crystal, space group, functional, heat of formation [eV/atom]
tetragonal Co2LaSi2, P4/nmm, DFT (r2SCAN), -0.56